When an H atom (neighbours Zn at 1.73 Å (which has 4 O), Ga at 1.74 Å (4 O); nearest O at 2.52 and 2.57 Å) at an O vacancy with one H 3.6 Å away (charge -1; as H on metal; the missing O was bonded to 2 In, 1 Ga and 1 Zn; the metals nearest to the vacant site are Zn at 1.8 Å, In at 1.8 Å, Zn at 2.5 Å, In at 2.7 Å and In at 3.5 Å) in amorphous In-Ga-Zn oxide (In:Ga:Zn = 4:1:1) is calculated with r²SCAN (remark: such values missed their lab check, which had only other elements; a learned potential made the glass; it may ionize in a larger cell; metals trap two of the electrons, and in HSE06 such forms are almost never as stable as charge +1), the quadrupole coupling C_Q of ²H is 0.051 MHz and the field-gradient asymmetry η is 0.32. When an H atom (neighbours Zn at 1.71 Å (which has 3 O), In at 1.83 Å (4 O); nearest O at 2.51 and 2.52 Å) at an O vacancy holding one H (charge -1; as H on metal; the missing O was bonded to 2 In and 2 Zn; nearest metals Zn at 1.8 Å, In at 1.9 Å, In at 1.9 Å, Zn at 2.5 Å and Zn at 3.1 Å) in a-InGaZnO (In:Ga:Zn = 5:1:6) is calculated with r²SCAN (remark: such values missed their lab check, which had only other elements; a learned potential made the glass; the structure isn't a minimum in HSE06; metals trap two of the electrons, and in HSE06 such forms are almost never as stable as charge +1), the quadrupole coupling C_Q of ²H is 0.047 MHz and the field-gradient asymmetry η is 0.74. We ran r²SCAN on an H atom (of a hydroxyl; nearest O at 1.018 and 1.53 Å; its O has Ga at 1.86 Å (which has 4 O), Zn at 1.97 Å (4 O)) at interstitial H (charge +1; as a hydroxyl; nearest metals Ga at 2.2 Å, Zn at 2.3 Å, Zn at 2.3 Å, Zn at 2.7 Å and Zn at 2.8 Å) in a-InGaZnO (In:Ga:Zn = 1:3:6) (remark: such values missed their lab check, which had only other elements; a learned potential made the glass; includes a lasting rearrangement of the glass) and found that its quadrupole coupling C_Q of ²H is 0.150 MHz and its field-gradient asymmetry η is 0.23. We ran HSE06 on r2SCAN geometries on an H atom (neighbours Zn at 1.70 Å (which has 4 O), Zn at 1.83 Å (4 O); nearest O at 2.60 and 2.76 Å) at interstitial H (charge -1; as H on metal; nearest metals Zn at 1.7 Å, Zn at 1.8 Å, Zn at 2.8 Å, Zn at 3.1 Å and In at 3.5 Å) in amorphous In-Zn mixed oxide with a molar In-to-Zn ratio of 1:1 (remark: such values missed their lab check, which had only other elements; a learned potential made the glass; usually not the lowest form at this charge) and found that its quadrupole coupling C_Q of ²H is 0.036 MHz and its field-gradient asymmetry η is 0.89. We ran LAK on r2SCAN geometries on an H atom (neighbours In at 1.92 Å (which has 5 O), In at 2.01 Å (5 O); nearest O at 2.64 and 2.66 Å) at an O vacancy holding one H (charge +1; as H on metal; the missing O was bonded to 3 In and 1 Zn; nearest metals In at 2.1 Å, In at 2.2 Å, Zn at 2.6 Å, In at 2.7 Å and Zn at 2.9 Å) in a-InGaZnO (In:Ga:Zn = 3:1:1) (remark: such values missed their lab check, which had only other elements; a learned potential made the glass; the sign means little, as η is near 1) and found that its quadrupole coupling C_Q of ²H is 0.031 MHz and its field-gradient asymmetry η is 0.91. When an H atom (of a hydroxyl; nearest O at 0.996 and 1.58 Å; its O has Zn at 2.00 Å (which has 5 O), Zn at 2.03 Å (4 O), Zn at 2.04 Å (3 O)) at interstitial H (charge -1; as a hydroxyl; nearest metals Zn at 2.2 Å, Ga at 2.5 Å, Zn at 2.5 Å, Zn at 2.7 Å and Ga at 3.0 Å) in amorphous Ga-Zn mixed oxide with a molar Ga-to-Zn ratio of 1:1 is calculated with r²SCAN (remark: such values missed their lab check, which had only other elements; a learned potential made the glass; metals trap two of the electrons), the quadrupole coupling C_Q of ²H is 0.202 MHz and the field-gradient asymmetry η is 0.10. When an H atom (neighbours Ga at 1.62 Å (which has 3 O), Ga at 2.16 Å (5 O); nearest O at 2.55 and 2.60 Å) at an O vacancy holding one H (charge +1; as H on metal; the missing O was bonded to 2 In and 2 Ga; nearest metals Ga at 1.9 Å, Ga at 2.2 Å, In at 2.4 Å, In at 2.4 Å and Zn at 3.5 Å) in a-InGaZnO (In:Ga:Zn = 2:3:1) is calculated with r²SCAN (remark: such values missed their lab check, which had only other elements; a learned potential made the glass), the quadrupole coupling C_Q of ²H is 0.069 MHz and the field-gradient asymmetry η is 0.03. We ran LAK on r2SCAN geometries on an H atom (of a hydroxyl; nearest O at 0.992 and 1.75 Å; its O has Zn at 2.04 Å (which has 5 O), In at 2.23 Å (5 O), In at 2.36 Å (6 O)) at interstitial H (charge +1; as a hydroxyl; nearest metals Zn at 2.4 Å, In at 2.6 Å, Zn at 2.7 Å, In at 2.7 Å and In at 2.8 Å) in amorphous In-Zn mixed oxide with a molar In-to-Zn ratio of 5:1 (remark: such values missed their lab check, which had only other elements; a learned potential made the glass) and found that its quadrupole coupling C_Q of ²H is 0.209 MHz and its field-gradient asymmetry η is 0.04.